r²SCAN gives H at an interstitial site paired with substitutional F on the O site in baddeleyite-type HfO2 (3-coordinate O site, mean O–Hf bond length 2.08 Å, spin-only moments 1 μB (charge +1) and 0 μB (charge 0), charge +1 in a higher-lying local minimum) (remark: one charge is never the lowest (negative U); this method missed its lab check) a (0/+) level relative to the valence band maximum of 1.48 eV and a (0/+) level's depth below the conduction band minimum of 3.11 eV.

r2SCAN-D4//ωB97X-D3(BJ) gives the gas-phase dissociative electron attachment e⁻ + GeMe3(CF3) → GeMe3 + CF3⁻ (remark: not checked against measurements) a thermodynamic energy threshold E_thr at 0 K of 1.79 eV.

ωB97M-V//ωB97X-D3(BJ) gives the gas-phase dissociative electron attachment e⁻ + In(O2CH) → In + O2CH⁻ (remark: not checked against measurements) a thermodynamic energy threshold E_thr at 0 K of 1.01 eV.

r2SCAN on HSE06 geometries predicts that Al on La's site in hexagonal La2O3 (P-3m1) (charge -1, spin 1/2, about Cs symmetry, nucleus: La with 7 O at 2.32 to 2.73 Å, 3.86 Å from the atom with the most spin, mean of 2 alike) (remark: the cell is far too small for this state) has an atomic spin population (Voronoi partitioning) of 0.007 electrons.

detailed balance with unit sticking on rev-vdW-DF2 gives vtms adsorbed on Al-terminated θ-CuAl2(001) (vtms: vinyltrimethylsilane, SiC5H12) (remark: this method missed its lab check on binding energies) a log10 k_des (s⁻¹) at 200 °C of 2.8, a log10 k_des (s⁻¹) at 300 °C of 5.5 and a log10 k_des (s⁻¹) at 400 °C of 7.3.

optB88-vdW//rev-vdW-DF2 gives the reaction Ta(N(CH3)2)N* + H* → TaN* + HN(CH3)2* on N-terminated ε-TaN(10-11) (remark: the same calculation in rev-vdW-DF2 missed its lab check; the saddle is only one stage's, and another may be higher; a lower path, on which other bonds change too, may exist; DFT didn't follow the whole path) a reaction barrier referenced to the separately adsorbed reactants of 2.50 eV.

r2SCAN + T-matrix and Boltzmann transport predicts that a substitutional I dopant in C (Fd-3m) (q = +1, n_def = 1 × 10²⁰ cm⁻³, no scattering by free carriers) (remark: this method missed its lab check on dopants that give free carriers) has a mode-averaged phonon-defect scattering rate at ν = 4 THz of 17 ns⁻¹, a mode-averaged phonon-defect scattering rate at ν = 6 THz of 1100 ns⁻¹, a mode-averaged phonon-defect scattering rate at ν = 8 THz of 200 ns⁻¹, a mode-averaged phonon-defect scattering rate at ν = 12 THz of 130 ns⁻¹, a mode-averaged phonon-defect scattering rate at ν = 16 THz of 160 ns⁻¹ and a mode-averaged phonon-defect scattering rate at ν = 24 THz of 170 ns⁻¹.

harmonic transition-state theory on RPBE//rev-vdW-DF2 predicts that N2H4* dissociation to 2 NH2* on Rh(111) pre-covered with 4.0 Cl atoms/nm² (1.01 nm² cell) (remark: any barrier to entering the layer is left out) has a log10 of the probability of reaction per impinging gas molecule at 300 °C, provided the layer does not block it of -3.0.

PBE0-D3(BJ)//ωB97X-D3(BJ) gives the formation of the RuCl⁺/NH2⁻ ion pair in electron collisions with free RuCl(NH2) molecules (remark: not checked against measurements) a thermodynamic energy threshold E_thr at 0 K of 10.67 eV.

GGA-PBEsol predicts that La-substituted polar orthorhombic Hf0.5Zr0.5O2 with La on 6.25% of cation sites and 1.56% of the O sites vacant to compensate it ((001)-oriented film at +3% biaxial strain, single Hf15Zr15La2O63 special quasirandom structure) (remark: not checked against measurements) has an εr^S (static, mean) of 30.2, a static dielectric constant perpendicular to the film plane at constant strain of 31.5, an average ion-clamped dielectric constant ε∞ of 5.25, an ε11^S (static, a = long axis) of 23.6, an ε22^S (static) of 35.4 and a static dielectric constant along the polar c axis at fixed strain of 31.5.

ωB97M-V//r2SCAN+rVV10 predicts that the reaction N-SiCl3* + H → N-SiCl2* + HCl (ligand's removal by a hydrogen atom; following N-H* + SiCl4 → N-SiCl3* + HCl; the grafted Si is bonded to one NH of the surface) on β-Si3N4(0001) bearing 6.0 NH2 groups and 6.0 NH groups per nm² (1.50 nm² surface cell) (remark: not checked against measurements) has an adsorption energy before reaction (negative if bound) of 0.04 eV, a reaction energy after desorption of the gaseous product, relative to the separated reactants of 0.38 eV, a product-complex energy relative to the separated reactants (products adsorbed, not yet desorbed) of 0.23 eV and an energy needed to release the adsorbed product into the gas phase of 0.14 eV.

BEEF-vdW on rescaled rev-vdW-DF2 geometries predicts that O in place of one Sc atom 4.8 Å below the Sc-terminated ScSi(010) surface (axes c < a < b, O relaxes off the site) (remark: the same calculation in rev-vdW-DF2 missed its lab check on pure metals) has a reaction energy for substituting O for Sc, consuming H2O(g) and releasing H2(g) and Sc(s) of 2.37 eV.

HSE06 on r2SCAN geometries gives an O atom (bonded to 2 In and 1 Ga; to 3 In and 1 Ga without the defect; 3.34 Å from the defect) at an O vacancy holding one H (charge -1; as H on metal; the missing O was bonded to 2 In and 1 Ga; nearest metals Ga at 1.9 Å, In at 2.2 Å, In at 2.5 Å, In at 3.5 Å and In at 3.7 Å) in amorphous indium gallium zinc oxide with an atomic ratio of In:Ga:Zn = 3:1:1 (remark: such values missed their lab check; a learned potential made the glass; it may ionize in a larger cell; metals trap two of the electrons, and in HSE06 such forms are almost never as stable as charge +1) a nuclear quadrupole coupling constant C_Q of ¹⁷O of 4.60 MHz.

r2SCAN+rVV10 gives the reaction O-H* + AlMe2(OiPr) → O-AlMe2* + iPrOH (AlMe2(OiPr) = isopropoxodimethylaluminium) at a full inhibitor layer of aniline (bound by aniline + OH* → C6H6N* + H2O; 4.5 per nm²) on amorphous Al2O3 with 7.2 OH/nm² (1.11 nm² supercell) (remark: not checked against measurements; a higher saddle may lie on the way; one patch of a glass that a learned potential made; the slab has a lower form) an apparent barrier (transition state vs. separated reactants) of 2.25 eV, an activation barrier from the adsorbed state of 2.78 eV and a change in transition-state energy on inhibition, inhibited minus uninhibited, most favourable site on each surface of 4.67 eV.

ωB97M-V//ωB97X-D3(BJ) predicts that gaseous Sn(allyl)⁻ (rearranged, anion of: (allyl)tin) has a ground-state spin multiplicity (2S + 1) of 3.

BEEF-vdW on rescaled rev-vdW-DF2 geometries predicts that As in place of one Ru atom 3.0 Å below the Ru(10-10) surface (remark: the same calculation in rev-vdW-DF2 missed its lab check on pure metals) has a ΔE_sub (As from AsH3(g) − 3/2 H2(g), Ru to Ru(s)) of 0.31 eV and a solute segregation energy (zero at the corresponding site 4.6 Å deep, negative where this site is more stable) of 0.19 eV.

rev-vdW-DF2//r2SCAN+rVV10 gives the reaction Et2S2 → C2H5S* + C2H5S* (Et2S2 = diethyl disulfide) on bare W(110) (1.13 nm² cell) (remark: not checked against measurements) a reaction energy to the adsorbed products relative to the separated reactants (annealed surface) of -4.95 eV.

PBEsol ΔSCF on HSE06 geometries gives a Hf atom (bonded to 6 O at 2.01 to 2.14 Å; 1.6 Å into the orthorhombic HfO2 from the interface) in a stack of (100)-oriented orthorhombic HfO2 on amorphous Al2O3 (remark: atoms' shifts narrowly missed their lab check; one small model of the interface; the frozen core made Hf's shifts 21% too large in test molecules) a Hf 4f XPS chemical shift referenced to the mean line in the interior of the orthorhombic HfO2 of -0.28 eV, an initial-state part of the Hf 4f shift (relative to the mean line inside the orthorhombic HfO2) of -0.43 eV and a final-state (screening) part of the Hf 4f shift (relative to the mean line inside the orthorhombic HfO2) of 0.15 eV.

r²SCAN gives the Σ77 (645)[11-2] symmetric tilt grain boundary in diamond-cubic Si (remark: may depend on the cell's size) a r_max of interstitial sites (site centre to nearest nucleus) of 2.71 angstrom.

ωB97X-D3(BJ) gives the reactant complex (RC) for the ligand-exchange reaction WCl5 + SiH2I2 → WCl4I + SiH2ClI in the gas phase (spin doublet) a r(Si–Cl) for the bond made in the reaction of 3.25 angstrom and a bond order (Mayer) of the Si–Cl bond formed on going from reactants to products of 0.07.

r²SCAN predicts that an O atom (bonded to 1 In, 1 Ga and 2 Zn; 3.03 Å from the defect) at interstitial H (charge -1; as H on metal; nearest metals Ga at 1.6 Å, Zn at 2.0 Å, In at 2.7 Å, Zn at 3.0 Å and Zn at 3.3 Å) in amorphous In-Ga-Zn oxide (In:Ga:Zn = 4:2:3) (remark: not checked against measurements; a learned potential made the glass; usually not the lowest form at this charge; without the cell's charged background, about 0.2 eV higher per unit of positive charge; with the core hole its sign may differ) has an initial-state contribution to the O 1s binding energy shift from the average over O atoms in the defect-free film of 0.03 eV and an initial-state ΔBE(O 1s) vs. the same atom without the defect of -0.06 eV.

harmonic transition-state theory on rev-vdW-DF2 gives SiClCH2CHCH2(ads) → CH2CHCH2(ads) + SiCl(ads) on PtSi(011) with Si termination, axes b < a < c (remark: this method missed its lab check on barriers; the barrier may be far too high, as the path may not begin at the reactant's lowest pose) a log₁₀ of the forward rate constant kf (s⁻¹) at 200 °C of 7.3, a log₁₀ of the forward rate constant kf (s⁻¹) at 300 °C of 8.5, a log₁₀ of the forward rate constant kf (s⁻¹) at 400 °C of 9.4 and a log10 kb (s⁻¹ per site, unit coverages) at 300 °C of 10.1.

r2SCAN ΔSCF on r2SCAN+rVV10 geometries gives an N atom (bonded to 2 C and Si, and to Ga of the surface) of intact adsorbed SiH(NMe2)3 on amorphous InGaZnO4 with 6.9 OH groups/nm² (surface coverage 0.86 nm⁻²) (remark: not checked against measurements; one small patch, and a learned potential made the glass; the surface is metastable, as it has a lower form; at best metastable, as a reacted form is lower) a N 1s binding energy shift with respect to N bound to 2 C and one Si in gaseous tris(dimethylamino)silane of 0.37 eV, a N 1s core-level shift in the initial-state approximation, referenced to N bonded to 2 C and Si in gaseous HSi(NMe2)3 of 1.68 eV and a final-state (screening) part of the N 1s shift (relative to N bonded to 2 C and Si in gaseous SiH(NMe2)3) of -1.31 eV.

rev-vdW-DF2 gives the reaction Co(CO)* → Co* + CO* on Co/Si-terminated CoSi(100) precovered with 13.7 Si per nm² (surface cell area 1.17 nm²) (remark: this method puts whole depositions too far uphill; an adsorbed state may be short-lived) an energy of reaction with all species adsorbed separately of 1.21 eV.

PBEsol ΔSCF on r2SCAN+rVV10 geometries predicts that a C atom (bonded to 2 O and C) of intact adsorbed EtCOOH on clean (111) surface of iridium (surface coverage 0.98 nm⁻²) (remark: not checked against measurements) has a C 1s binding energy shift relative to C bonded to 2 O and C in gas-phase propionic acid, after adding the work function of the adsorbate-free surface of -1.73 eV.

r2SCAN-D4//PBE0-D3(BJ) predicts that the gas-phase reaction [BeMe2]2 → 2 BeMe2 (remark: not checked against measurements) has a Δ_dissH(298 K) of 79.6 kJ/mol.

HSE gives substitutional Co on the Hf site in HfZrO4 (Pc) (μ_tot(q = -1) = 4 μB, μ_tot(q = -2) = 3 μB) (remark: such values missed their lab check) an emission FWHM at 0 K for electron capture in charge state -1 of 0.57 eV.

r²SCAN gives a Ga atom (with a share of the trapped electrons; neighbours O at 1.83, 1.90 and 1.91 Å; nearest metal Ga at 2.46 Å; 1.74 Å from the defect) at an O vacancy holding one H (charge -1; as H on metal; the missing O was bonded to 2 Ga and 1 Zn; nearest metals Ga at 1.6 Å, Ga at 1.7 Å, Zn at 2.1 Å, Zn at 2.6 Å and Zn at 3.5 Å) in amorphous gallium zinc oxide with an atomic Ga:Zn ratio of 1:2 (remark: not checked against measurements; a learned potential made the glass; metals trap two of the electrons, and in HSE06 such forms are almost never as stable as charge +1; without the cell's charged background, about 0.2 eV higher per unit of positive charge; with the core hole its sign may differ) an initial-state contribution to the Ga 1s binding energy shift from the average over Ga atoms in the defect-free film of -0.17 eV and an initial-state ΔBE(Ga 1s) vs. the same atom without the defect of 0.06 eV.

r2SCAN + Boltzmann transport with a constant relaxation time predicts that Ni5Ga3Sn2 (Cmcm) (at the r2SCAN equilibrium geometry, lattice constants ordered a < c < b) (remark: this method missed its lab check on Hall coefficients for a constant mean free path; so anisotropic that a polycrystal's value can lie far from the mean) has a weak-field ordinary Hall coefficient at 295 K with the magnetic field along the a axis of 2.64 ×10⁻¹⁰ m³/C, a weak-field ordinary Hall coefficient at 295 K with the magnetic field along the b axis of 0.759 ×10⁻¹⁰ m³/C, an ordinary weak-field Hall coefficient at 295 K with the field along the c axis (negative for electron-like carriers) of 1.27 ×10⁻¹⁰ m³/C and an ordinary Hall coefficient R0 in the weak-field limit at 295 K, averaged over directions (negative for electron-like carriers) of 1.56 ×10⁻¹⁰ m³/C.

HSE06 on r2SCAN+rVV10 geometries predicts that a 180° domain wall on the (010) plane of Pca2_1 ZrO2 (with the tetragonal pattern reversed and the polar layers shifted by half a cell, strained across the polar axis by 0% along a and +3% along b) (remark: not checked against measurements) has a calculated Eg (of a single domain, on the supercell's k-mesh) of 5.44 eV, a calculated Eg (with the walls, on the supercell's k-mesh) of 5.26 eV, a valence-band edge shift with respect to the single domain of 0.05 eV and a ΔE_CBM (vs. single domain) of -0.13 eV.

r2SCAN on r2SCAN+rVV10 geometries gives an unsupported ultrathin film of rutile-phase TiO2 (P42/mnm) consisting of 10 cation planes parallel to (001) ((2×2) cell, 2 H2O(ads)/84 Å² on each side) (remark: not checked against measurements; sensitive to the arrangement of H) a vacuum-level difference ΔE_vac between the two sides (absolute value) of 0.00 eV.

HSE06 (relaxed in HSE06) gives O-site F in amorphous In-Ga mixed oxide ([In]:[Ga] = 1:1) (fourfold O site in the pristine host, with Ga at 2.02 Å and In at 2.09, 2.17 and 2.33 Å) (remark: a learned potential made the glass; not checked against measurements; one site in one model; the ion has left its site, so it's more like an interstitial near a neutral vacancy) a (-/+) level's depth below the conduction band minimum of -0.17 eV.